Simulation summary

Crystal  Symmetry  Case  Functional  Remark  Result
tungsten molybdenum selenide (WMo₃Se₈)  P6̄m2  valence-band holes  r2SCAN with spin–orbit coupling  The undoped crystal's own electrons and holes change the coefficient by 10 μV/K or more up to 10¹⁸ per cm³ at 900 K, and the second set's often at heavier doping and lower temperature too. Those values hang on the gap, and on giving electrons and holes the same relaxation time. r2SCAN usually makes a gap too narrow  Seebeck coefficient at 900 K (doping 1e+18 per cm³) 374 μV/K; Seebeck coefficient at 900 K (doping 1e+19 per cm³) 442 μV/K; Seebeck coefficient at 900 K (doping 1e+20 per cm³) 253 μV/K; Seebeck coefficient at 900 K (doping 1e+21 per cm³) 108 μV/K
Ga₄GeSb₂Se  I4̄2m  valence-band holes  HSE06 with spin–orbit coupling  -  Seebeck coefficient at 900 K (doping 1e+18 per cm³) 99 μV/K; Seebeck coefficient at 900 K (doping 1e+19 per cm³) 389 μV/K; Seebeck coefficient at 900 K (doping 1e+20 per cm³) 223 μV/K; Seebeck coefficient at 900 K (doping 1e+21 per cm³) 95 μV/K
WO₂(TeO₃)  Cc  valence-band holes  r2SCAN with spin–orbit coupling  -  Seebeck coefficient at 900 K (doping 1e+18 per cm³) 767 μV/K; Seebeck coefficient at 900 K (doping 1e+19 per cm³) 569 μV/K; Seebeck coefficient at 900 K (doping 1e+20 per cm³) 372 μV/K; Seebeck coefficient at 900 K (doping 1e+21 per cm³) 186 μV/K
CuIn₂AsS₂  I4̄m2  valence-band holes  r2SCAN with spin–orbit coupling  The undoped crystal's own electrons and holes change the coefficient by 10 μV/K or more up to 10¹⁹ per cm³ at 300 K, up to 10²⁰ at 600 K and up to 10²⁰ at 900 K, and the second set's often at heavier doping and lower temperature too. Those values, of which some even have their sign reversed, hang on the overlap, and on giving electrons and holes the same relaxation time. r2SCAN can close a real gap. HSE06 gives these bands a gap of 0.63 eV  Seebeck coefficient at 900 K (doping 1e+18 per cm³) -54 μV/K; Seebeck coefficient at 900 K (doping 1e+19 per cm³) -39 μV/K; Seebeck coefficient at 900 K (doping 1e+20 per cm³) 121 μV/K; Seebeck coefficient at 900 K (doping 1e+21 per cm³) 165 μV/K
AgCSO3F3  R-3  electrons  HSE06 with spin–orbit coupling  -  Seebeck coefficient at 900 K (doping 1e+18 per cm³) -643 μV/K; Seebeck coefficient at 900 K (doping 1e+19 per cm³) -444 μV/K; Seebeck coefficient at 900 K (doping 1e+20 per cm³) -246 μV/K; Seebeck coefficient at 900 K (doping 1e+21 per cm³) -67 μV/K
BaSi₆N₈  Imm2  valence-band holes  HSE06 with spin–orbit coupling  -  Seebeck coefficient at 900 K (doping 1e+18 per cm³) 786 μV/K; Seebeck coefficient at 900 K (doping 1e+19 per cm³) 588 μV/K; Seebeck coefficient at 900 K (doping 1e+20 per cm³) 389 μV/K; Seebeck coefficient at 900 K (doping 1e+21 per cm³) 192 μV/K
brannerite CdV₂O₆  -  electrons in the conduction band  HSE06 with spin–orbit coupling  -  Seebeck coefficient at 900 K (doping 1e+18 per cm³) -853 μV/K; Seebeck coefficient at 900 K (doping 1e+19 per cm³) -654 μV/K; Seebeck coefficient at 900 K (doping 1e+20 per cm³) -456 μV/K; Seebeck coefficient at 900 K (doping 1e+21 per cm³) -260 μV/K
α-SnSe  -  electrons in the conduction band  HSE06 with spin–orbit coupling  -  Seebeck coefficient at 900 K (doping 1e+18 per cm³) -576 μV/K; Seebeck coefficient at 900 K (doping 1e+19 per cm³) -396 μV/K; Seebeck coefficient at 900 K (doping 1e+20 per cm³) -230 μV/K; Seebeck coefficient at 900 K (doping 1e+21 per cm³) -98 μV/K
HoNbO4  C2/c  holes  hybrid DFT (HSE06)  -  Seebeck coefficient at 900 K (doping 1e+18 per cm³) 802 μV/K; Seebeck coefficient at 900 K (doping 1e+19 per cm³) 604 μV/K; Seebeck coefficient at 900 K (doping 1e+20 per cm³) 407 μV/K; Seebeck coefficient at 900 K (doping 1e+21 per cm³) 221 μV/K
Nb₂SbO₇F  Cmmm  valence-band holes  HSE06 with spin–orbit coupling  -  Seebeck coefficient at 900 K (doping 1e+18 per cm³) 796 μV/K; Seebeck coefficient at 900 K (doping 1e+19 per cm³) 598 μV/K; Seebeck coefficient at 900 K (doping 1e+20 per cm³) 400 μV/K; Seebeck coefficient at 900 K (doping 1e+21 per cm³) 204 μV/K
strontium tin oxide (SrSnO₃)  Imma  electrons in the conduction band  HSE06 with spin–orbit coupling  -  Seebeck coefficient at 900 K (doping 1e+18 per cm³) -489 μV/K; Seebeck coefficient at 900 K (doping 1e+19 per cm³) -294 μV/K; Seebeck coefficient at 900 K (doping 1e+20 per cm³) -121 μV/K
Sb₂SeS₂  Pnma  valence-band holes  r2SCAN with spin–orbit coupling  The undoped crystal's own electrons and holes change the coefficient by 10 μV/K or more up to 10¹⁸ per cm³ at 600 K and up to 10¹⁹ at 900 K, and the second set's often at heavier doping and lower temperature too. Those values, of which some even have their sign reversed, hang on the gap, and on giving electrons and holes the same relaxation time. r2SCAN usually makes a gap too narrow. HSE06 gives these bands a gap of 0.73 eV  Seebeck coefficient at 900 K (doping 1e+18 per cm³) -18 μV/K; Seebeck coefficient at 900 K (doping 1e+19 per cm³) 268 μV/K; Seebeck coefficient at 900 K (doping 1e+20 per cm³) 220 μV/K; Seebeck coefficient at 900 K (doping 1e+21 per cm³) 101 μV/K